Calculated properties

| Crystal | Symmetry | Case | Theory | Remark | Result |
|---|---|---|---|---|---|
| surface reaction SiCl4* → SiCl3* + Cl* over IrSi(011), Si-terminated, axes b < a < c, with a preadsorbed Ir density of 19.1 per nm² | - | 1.57 nm² surface supercell | harmonic transition-state theory on rev-vdW-DF2 | this method missed its lab check on clean surfaces' barriers; the surface itself rearranges; may be too fast, as any rise to the separated fragments isn't counted | lg(k_fwd/s⁻¹) at 200 °C 9.8; lg(k_fwd/s⁻¹) at 300 °C 10.2; lg(k_fwd/s⁻¹) at 400 °C 10.5 |
| amorphous In-Zn oxide (In:Zn = 1:2) | - | Zn atom (bonded to 4 O; 2.45 Å from the defect) at interstitial H (charge +1; as a hydroxyl; nearest metals Zn at 2.3 Å, Zn at 2.4 Å, Zn at 2.5 Å, In at 2.6 Å and Zn at 2.7 Å) | HSE06 on r2SCAN geometries | such values missed their lab check; a learned potential made the glass; includes a lasting rearrangement of the glass | ⁶⁷Zn C_Q 14.6 MHz |
| a single F adatom on Rh(111) | - | - | r2SCAN+rVV10 | this method missed its lab check on barriers; the slab's magnetism may be an artefact | hopping diffusion barrier E_hop along the lowest-barrier direction 0.157 eV |
| PH3 adsorbed on a diamond (111) slab with each outermost C capped by one H | - | molecularly adsorbed at 1.14 per nm² | RPBE-D3//r2SCAN+rVV10 | not checked against measurements | E_ads (negative for stable adsorption) -0.16 eV |
| In2O3 (amorphous) | - | O atom (bonded to 4 In; 2.82 Å from the defect) at an O vacancy holding one H (charge +1; as H on metal; the missing O was bonded to 4 In; nearest metals In at 2.0 Å, In at 2.4 Å, In at 2.5 Å, In at 2.6 Å and In at 3.4 Å) | DFT (r2SCAN) | such values missed their lab check; a learned potential made the glass; the sign means little, as η is near 1 | ¹⁷O QCC (C_Q) 1.82 MHz; asymmetry parameter of the nuclear quadrupole interaction 0.90 |
| reaction 13/5 Ti5Si3(s) + SiCl4(g) → 11/5 Ti5Si4(s) + 2 TiCl2(s) | - | - | r2SCAN+rVV10//rev-vdW-DF2 | not checked against measurements | electronic contribution to the reaction energy -3.76 eV; free energy change of the reaction at 200 °C, 1 bar of each gas -2.58 eV; free energy change of the reaction at 300 °C, 1 bar of each gas -2.35 eV; free energy change of the reaction at 400 °C, 1 bar of each gas -2.12 eV |
| zinc-blende GaAs | F-43m | S on As's site next to interstitial H, charge +1, spin 1/2, about C3v symmetry | DD-PBE0 on HSE06 geometries | this charge is never the stable one | total arsenic spin population 0.21 electrons; total gallium spin population 0.25 electrons; total hydrogen spin population 0.23 electrons; total sulfur spin population 0.31 electrons |
| α-PdCl2 (110) | - | ligand transfer Cl* + Hacac → acac* + HCl, which hands acac to a top Pd atom (originally bonded to 4 Cl), surface unit cell of 1.55 nm² | RPBE//r2SCAN+rVV10 | not checked against measurements | initial-state adsorption energy E_ads (negative values indicate binding) 0.37 eV; reaction energy to the adsorbed products, referenced to the separated reactants, excluding desorption 2.08 eV; reaction energy ΔE = E(separated products) − E(separated reactants), lowest-energy surface structure found 1.32 eV |
| orthorhombic dimolybdenum carbide | #60 | solute La atoms, chemical-potential range limited by precipitation of the pure elements or by vacancies forming spontaneously, without other compounds as competing phases | optB86b-vdW on r2SCAN geometries | the same calculation in r2SCAN missed its lab check | Mo-rich equilibrium activation enthalpy of diffusion via V_Mo, with its most stable site as the zero of energy 4.62 eV; Q (V_Mo mechanism, equilibrium, C-rich, from the most stable site) 4.34 eV |
| HfZrO4 | Pc | La on Zr's site next to W on Hf's site, polar orthorhombic phase, Hf and Zr in alternate (001) planes, charge -2, spin 3/2, about C1 symmetry, nucleus: Zr with 7 O at 2.05 to 2.22 Å, 3.48 Å from the atom with the most spin | DD-PBE0 on HSE06 geometries | not checked against measurements | ⁹¹Zr quadrupole coupling constant CQ 30.0 MHz |
| polar Pca2₁ phase of HfO2 with 6.25 cat.% La and compensating vacancies on 1.56% of O sites, the La filling adjacent cation planes perpendicular to b in turn | - | fully relaxed Hf30La2O63 supercell | r2SCAN+rVV10 | not checked against measurements | a 5.263 Å; lattice parameter b 5.048 Å; c 5.086 Å |
| bond-breaking step that turns adsorbed CHN(CH)CH2CH2N into adsorbed CHN(CH)CH2CHN plus hydrogen adatom on Co/Si-terminated CoSi2(110) | - | - | optB88-vdW//rev-vdW-DF2 | the same calculation in rev-vdW-DF2 missed its lab check | Ea from the adsorbed reactant 1.53 eV |
| otherwise hydrogen-covered silicon (110) face | - | band of the wag of SiH2 bonded to C and Ge (mixed with the rock of CH3 bonded to Si; Si-C stretch of CH3 bonded to Si; one mode per cell) at the reacting site after the step SiH3CH3(g) → SiH2CH3* + H* (at two bonded surface atoms (bare Ge and bare Ge)), 1.3 nm² supercell | r2SCAN+rVV10 | not checked against measurements; the product may have lower forms | IR intensity per cell with the field normal to the surface 4.4 km/mol |
| solid Cu2(C6H6F9O3P)4(O2CCF3)2 (C6H6F9O3P has SMILES FC(F)(F)COP(OCC(F)(F)F)OCC(F)(F)F) | - | molecular crystal, SG P21/c, 2 f.u./primitive cell, disordered structure treated as ordered | rev-vdW-DF2 | - | mean distance between bonded copper and oxygen atoms 2.061 Å; mean distance between bonded copper and phosphorus atoms 2.193 Å; closest intermolecular F···H contact 2.38 Å; shortest F···F contact between neighboring molecules 2.71 Å; closest intermolecular F···C contact 3.03 Å; closest intermolecular Cu···F contact 4.35 Å |
| low quartz (silica) | - | H interstitial complexed with Ge at the Si position, N↑ − N↓ equivalent to 1 μB at q = 0 and 0 μB at q = -1 | hybrid DFT (HSE06) | it has rearranged away from the named sites; one charge is never the lowest (negative U); such values missed their lab check | energy released on relaxing charge state 0 from the equilibrium geometry of charge state -1 to its own 1.59 eV; Huang–Rhys factor in charge state 0, starting from the geometry of charge state -1 46; effective phonon energy ħΩ in charge state 0, along the 0/-1 configuration coordinate 29 meV; energy released on relaxing charge state -1 from the equilibrium geometry of charge state 0 to its own 1.84 eV; Huang–Rhys factor in charge state -1, starting from the geometry of charge state 0 51; effective phonon energy ħΩ in charge state -1, along the 0/-1 configuration coordinate 31 meV |
| S_N-doped cubic BN (F-43m) at 6.25% N-site occupancy (5.3×10^21 cm^-3) | - | periodic dopants in the neutral charge state, lattice vectors of the r2SCAN-relaxed undoped host, spin-orbit effects omitted | DFT (r2SCAN) | not checked against measurements | number of free electrons per dopant atom 1 |
| bare Si0.5Ge0.5(100), with buckled dimers (p(2×2)) | - | adsorbed atomic O, coverage 0.82 per nm² | r2SCAN on r2SCAN+rVV10 geometries | one random arrangement of the alloy; a bond of the surface opens | change in vacuum level on adsorption (after minus before) 0.00 eV |
| amorphous phase of Zn2SiO4 | - | reaction Zn-O + H2 → Zn-H + H-O of one molecule with one Zn-O bond, low-product bond of 2.01 Å, the attacked Zn in 5-fold O coordination, the leaving O linked to 1 Si and 2 Zn at 95° and 140° to the bond | PBE0-D3(BJ) on r2SCAN+rVV10 geometries | not checked against measurements; a learned potential made the glass; the search is unsure in glasses with a metal | pre-reaction complex (PRC) formation energy from the free gas molecule and the empty glass host -0.13 eV |
| near-interfacial O_i defect in an a-Al2O3/a-In3GaZn2O8 stack | - | position 2.3 Å into a-Al2O3 from interface 1, 2 O nearest neighbours at charge +2, 1 Al + 1 In + 1 Zn nearest neighbours at charge -2 | HISS | one site in one model; a metastable level in HSE06; the defect moves or rebonds away from this site; its depth differs with its charge; the same calculation in HSE06 missed its lab check | (0/-1) charge transition level above the a-In3GaZn2O8 VBM 2.27 eV |
| initially bare monoclinic HfO2(-111), then modified (O replaced by 2 Br: 3.1 per nm²) | - | recoil ejection of HfBr from the surface, kick along the outward normal to the group HfBr as a whole with ligands that it shared with its neighbours, which has 4 Hf-O, 1 Hf-Br and 1 Br-Hf bonds to the surface and whose Hf lies 2.50 Å below the highest atom, 1.31 nm² cell at 0 K, one trajectory after a recoil of 27.44 eV, the departing fragment being the kicked atoms with any ligands that hung on them, less any that have broken away | r2SCAN molecular dynamics | - | largest surface-ward force on the departing fragment 6.57 eV/Å; Δz of the departing fragment at the maximum restoring force 0.84 Å |
| thermal (non-plasma) ALD of MoSi2 on Si-terminated h-MoSi2(10-11) using MoBr4, SiH4 and H2 in sequence | - | doses: 10 Pa for 2 s then 100 Pa for 10 s then 100 Pa for 10 s, with 5 s purges | a mean-field microkinetic model on RPBE//rev-vdW-DF2 (worse than guessing on published processes) | this model missed its lab check; growth from the precursor alone may be false; some by-products' volatility is assumed; saturation is unsure, as dense layers rebuild the surface; self-limited growth, off the film's composition; the amount may depend on the film's assumed reach | net growth per cycle (GPC) of Mo at 300 °C 3.6 atoms/nm²; net growth per cycle (GPC) of Si at 300 °C 2.6 atoms/nm² |
| aqueous conversion of [Mn(C3H2O4)2(H2O)2]²⁻ (octahedral, sextet, ligand bound by 4 carboxyl O) to [Mn(C3H2O4)2]²⁻ (tetrahedral, sextet, ligand bound by 4 carboxyl O) | - | balanced by liquid water; ligand, in any protonation state: malonate | r2SCAN-D4/SMD//B3LYP-D4 with no outer waters | not checked against measurements | standard-state Gibbs free energy change (25 °C) 14.7 kJ/mol |
| MoS2 (2H polytype, P63/mmc) containing 7.7×10²⁰ Zr atoms per cm³ on 4.17% of its Mo lattice sites | - | bulk layered compound, periodic impurities in the neutral charge state, lattice vectors from r2SCAN+rVV10 before doping, SOC off | HSE06 on r2SCAN+rVV10 geometries | not checked against measurements; one dopant per cell can't show mixed charge states | number of free charge carriers in the host bands per impurity atom 0.00 |
| cubic tantalum carbide | #225 | vacancy-mediated K diffusion, at a Ta lattice site with a paired Ta vacancy, rich limits bounded by the pure elements or by spontaneously forming vacancies, no competing compounds included | PBEsol on r2SCAN geometries | the same calculation in r2SCAN missed its lab check; diffusion in real samples may be far faster | diffusion activation energy at the equilibrium vacancy concentration under Ta-rich conditions 8.91 eV; diffusion activation energy at the equilibrium vacancy concentration under C-rich conditions 8.48 eV |
| MgZnSe2 | P-4m2 | interstitial Ag, an ordered alloy | DD-RSH-CAM | a lower state may be missing; this method missed its lab check | highest stable charge state 1 e; minimum stable charge q_min -1 e |
| In2O3 (Ia-3) with Bi on 6.25% of the In sites (1.9×10²¹ cm⁻³) | - | periodic array of neutral dopants, site beside 6 O, at the undoped r2SCAN lattice, site symmetry -3, no spin-orbit coupling | LAK on r2SCAN geometries | not checked against measurements; another form is close in energy, and other methods may prefer it | shift caused by doping in the lowest of the levels split from the top of the valence band -0.086 eV; lowest-sublevel spectral weight of the split valence band edge Ev 54 %; Ev(doped) − Ev(undoped) for the second-lowest sublevel of the split edge -0.007 eV; second-lowest-sublevel spectral weight of the split valence band edge Ev 40 % |
| Ag in place of one Sc atom 2.6 Å below the Sc-terminated ScSi(010) surface | - | axes c < a < b | rev-vdW-DF2 | - | Ag height above the topmost atoms of the clean surface -2.95 Å; Ag offset from the lattice site 0.32 Å; Ag–Si NN distance 2.54 Å; AIM atomic charge q_Ag -0.28 e; maximum displacement of the host atoms 0.10 Å |
| vacancy-compensated Sc-doped Pca2₁ ZrO2, Sc on 12.5% of cation sites and vacancies on 3.12% of O sites | - | coherently strained (001) film, +2% biaxial, disorder represented by one Zr28Sc4O62 quasirandom cell, single ferroelectric domain, 1-axis long, 3-axis parallel to the fluorite-referenced polarization | r2SCAN+rVV10 | not checked against measurements; the polar phase is strongly distorted | stiffness tensor element c11 242 GPa; stiffness tensor element c22 343 GPa; stiffness tensor element c33 357 GPa; stiffness tensor element c23 107 GPa; stiffness tensor element c13 77 GPa; stiffness tensor element c12 69 GPa |
| H loss from adsorbed AlH(CH3)2 to give Al(CH3)2* and H* on Al/Ir-terminated IrAl(110) with 3.9 atoms/nm² of predeposited Al | - | 1.02 nm² surface supercell | harmonic transition-state theory on rev-vdW-DF2 | this method missed its lab check on clean surfaces' barriers; no saddle was found on the path | log10(k_rev/s⁻¹) at 300 °C, per site at unit coverages 3.9; log10 of the reactive sticking coefficient at 300 °C 0.0 |
| InN (11-20) surface, otherwise clean | - | reaction NH3(g) + CH3* → NH2* + CH4(g) (exchange with a surface group; the molecule's H atom bonds to the surface group's C atom, and the rest of the molecule stays on the surface) at a surface In atom, next to an H-covered N atom, in-plane cell area 1.40 nm² | transition-state theory on ωB97M-V//r2SCAN+rVV10 | not checked against measurements | lg(r/s⁻¹) per free surface site, gas → TS, 1 Torr, 550 °C 0.0; lg(r/s⁻¹) per free surface site, gas → TS, 1 Torr, 700 °C 0.3; log10 k (s⁻¹) for barrier crossing from the adsorbed state, 400 °C -0.8; log10 k (s⁻¹) for barrier crossing from the adsorbed state, 550 °C 1.6; log10 k (s⁻¹) for barrier crossing from the adsorbed state, 700 °C 3.4 |
| α-alumina | - | Hf at the Al position complexed with Hf at the Al position, charge -1, spin 1/2, about Ci symmetry, nucleus: O with 3 Al at 1.83 to 1.97 Å and 1 Hf at 2.07 Å, 2.07 Å from the atom with the most spin, mean of 2 alike | r2SCAN on HSE06 geometries | - | ¹⁷O quadrupolar coupling constant CQ 2.61 MHz; spin density integrated over the atom's Voronoi cell 0.041 electrons |
| Aurivillius-phase strontium bismuth tantalate | #36 | B at the Sr position, best-case growth conditions for incorporation, μ_B = -3.26 eV and μ_Sr = -5.01 eV with the elemental standard states as zero | r2SCAN with HSE06 band edges | not checked against measurements | ΔEf(q = +1) with the Fermi energy at the VBM -0.83 eV; defect formation energy with EF halfway between the VBM and CBM 1.05 eV |